Computed values

Crystal & Space group & Method & Result \\
\hline
Cs$_2$Ag$_2$ZrSe$_2$S$_2$ & C2 & r²SCAN+SOC & valence spin splitting 20 meV; conduction spin splitting 0.00 meV; conduction spin splitting coefficient α 0.11 eV Å \\
NaLiPo & P4/nmm & r²SCAN+SOC & valence spin splitting 0.00 meV; valence spin splitting coefficient α 0.00 eV Å; conduction spin splitting 0.00 meV; conduction spin splitting coefficient α 0.00 eV Å \\
Na$_2$LiGaBr$_4$ (sodium lithium gallium bromide) & Imma & r²SCAN+SOC & valence spin splitting 0.00 meV; valence spin splitting coefficient α 0.00 eV Å; conduction spin splitting 0.00 meV; conduction spin splitting coefficient α 0.00 eV Å \\
Tl2CeAg2Se4 & C2/m & r²SCAN+SOC & valence spin splitting 0.00 meV; valence spin splitting coefficient α 0.00 eV Å; conduction spin splitting 0.00 meV; conduction spin splitting coefficient α 0.00 eV Å \\
K$_3$Mg$_2$CdH$_9$ (potassium magnesium cadmium hydride) & P$\bar{3}$m1 & r²SCAN+SOC & valence spin splitting 0.00 meV; valence spin splitting coefficient α 0.00 eV Å; conduction spin splitting 0.00 meV; conduction spin splitting coefficient α 0.00 eV Å \\
Rb2PaF7 & C2/c & r²SCAN+SOC & valence spin splitting 0.00 meV; valence spin splitting coefficient α 0.00 eV Å; conduction spin splitting 0.00 meV; conduction spin splitting coefficient α 0.00 eV Å \\
Na$_2$Ge$_2$S$_5$ & Cmcm & r²SCAN+SOC & valence spin splitting 0.00 meV; valence spin splitting coefficient α 0.00 eV Å; conduction spin splitting 0.00 meV; conduction spin splitting coefficient α 0.00 eV Å \\
C$_{20}$H$_{15}$N$_3$O & P$\bar{1}$ & r²SCAN+SOC & valence spin splitting 0.00 meV; valence spin splitting coefficient α 0.00 eV Å; conduction spin splitting 0.00 meV; conduction spin splitting coefficient α 0.00 eV Å \\
Ca$_5$SiO$_4$(PO$_4$)$_2$ & P2$_1$2$_1$2$_1$ & r²SCAN+SOC & valence spin splitting 0.00 meV; conduction spin splitting 0.00 meV \\
ScRhO$_3$ (scandium rhodium oxide) & Pnma & r²SCAN+SOC & valence spin splitting 0.00 meV; valence spin splitting coefficient α 0.00 eV Å; conduction spin splitting 0.00 meV; conduction spin splitting coefficient α 0.00 eV Å \\
K$_3$TcH$_8$ (potassium technetium hydride) & I$\bar{4}$2m & r²SCAN+SOC & valence spin splitting 0.00 meV; conduction spin splitting 8 meV; conduction spin splitting coefficient α 0.13 eV Å \\
La$_2$MoO$_6$ (lanthanum molybdenum oxide) & I$\bar{4}$2m & r²SCAN+SOC & valence spin splitting 0.00 meV; conduction spin splitting 0.00 meV \\
SnS & I4/m & r²SCAN+SOC & valence spin splitting 0.00 meV; valence spin splitting coefficient α 0.00 eV Å; conduction spin splitting 0.00 meV; conduction spin splitting coefficient α 0.00 eV Å \\
C$_{36}$H$_{34}$N$_2$ & P$\bar{1}$ & r²SCAN+SOC & valence spin splitting 0.00 meV; valence spin splitting coefficient α 0.00 eV Å; conduction spin splitting 0.00 meV; conduction spin splitting coefficient α 0.00 eV Å \\
Na$_2$Pb$_3$HfS$_6$ (sodium lead hafnium sulfide) & C2/m & r²SCAN+SOC & valence spin splitting 0.00 meV; valence spin splitting coefficient α 0.00 eV Å; conduction spin splitting 0.00 meV; conduction spin splitting coefficient α 0.00 eV Å \\
SrSbS$_2$F & P4/nmm & r²SCAN+SOC & valence spin splitting 0.00 meV; valence spin splitting coefficient α 0.00 eV Å; conduction spin splitting 0.00 meV; conduction spin splitting coefficient α 0.00 eV Å \\
C23H22O5 & P1 & r²SCAN+SOC & valence spin splitting 0.00 meV; conduction spin splitting 0.00 meV \\
Tl$_2$BaThS$_4$ (thallium barium thorium sulfide) & P2/m & r²SCAN+SOC & valence spin splitting 0.00 meV; valence spin splitting coefficient α 0.00 eV Å; conduction spin splitting 0.00 meV; conduction spin splitting coefficient α 0.00 eV Å \\
Rb$_2$YAcSe$_4$ (rubidium yttrium actinium selenide) & P2/m & r²SCAN+SOC & valence spin splitting 0.00 meV; valence spin splitting coefficient α 0.00 eV Å; conduction spin splitting 0.00 meV; conduction spin splitting coefficient α 0.00 eV Å \\
C$_{12}$H$_{17}$Cl$_3$N$_2$Pd & P$\bar{1}$ & r²SCAN+SOC & valence spin splitting 0.00 meV; valence spin splitting coefficient α 0.00 eV Å; conduction spin splitting 0.00 meV; conduction spin splitting coefficient α 0.00 eV Å \\
SnO(SeO$_3$) & Ima2 & r²SCAN+SOC & valence spin splitting 2 meV; conduction spin splitting 13 meV; conduction spin splitting coefficient α 0.16 eV Å \\
BaLaSb2Se6 & P21/c & r²SCAN+SOC & valence spin splitting 0.00 meV; valence spin splitting coefficient α 0.00 eV Å; conduction spin splitting 0.00 meV; conduction spin splitting coefficient α 0.00 eV Å \\
RbCeBr$_5$ (rubidium cerium bromide) & C2/c & r²SCAN+SOC & valence spin splitting 0.00 meV; valence spin splitting coefficient α 0.00 eV Å; conduction spin splitting 0.00 meV; conduction spin splitting coefficient α 0.00 eV Å \\
LiCuSn$_2$Cl$_6$ (lithium copper tin chloride) & R3 & r²SCAN+SOC & valence spin splitting 19 meV; valence spin splitting coefficient α 0.06 eV Å; conduction spin splitting 3 meV; conduction spin splitting coefficient α 0.10 eV Å \\
CsRbGa$_2$Cl$_8$ (cesium rubidium gallium chloride) & R$\bar{3}$ & r²SCAN+SOC & valence spin splitting 0.00 meV; valence spin splitting coefficient α 0.00 eV Å; conduction spin splitting 0.00 meV; conduction spin splitting coefficient α 0.00 eV Å \\
C6H6N2O2S & P21/c & r²SCAN+SOC & valence spin splitting 0.00 meV; valence spin splitting coefficient α 0.00 eV Å; conduction spin splitting 0.00 meV; conduction spin splitting coefficient α 0.00 eV Å \\
Li2Mg2US6 & C2/m & r²SCAN+SOC & valence spin splitting 0.00 meV; valence spin splitting coefficient α 0.00 eV Å; conduction spin splitting 0.00 meV; conduction spin splitting coefficient α 0.00 eV Å \\
Sr2ZnTiS5 & Cmc21 & r²SCAN+SOC & valence spin splitting 7 meV; valence spin splitting coefficient α 0.17 eV Å; conduction spin splitting 0.00 meV \\
La5O4(SeO3)2Br3 & C2/m & r²SCAN+SOC & valence spin splitting 0.00 meV; valence spin splitting coefficient α 0.00 eV Å; conduction spin splitting 0.00 meV; conduction spin splitting coefficient α 0.00 eV Å \\
KNa2AsO4 & Pmn21 & r²SCAN+SOC & valence spin splitting 0.00 meV; conduction spin splitting 0.00 meV \\
TlPbAlF$_6$ (thallium lead aluminum fluoride) & Imma & r²SCAN+SOC & valence spin splitting 0.00 meV; valence spin splitting coefficient α 0.00 eV Å; conduction spin splitting 0.00 meV; conduction spin splitting coefficient α 0.00 eV Å \\
SrAgInF6 & P42nm & r²SCAN+SOC & valence spin splitting 0.00 meV; conduction spin splitting 0.00 meV \\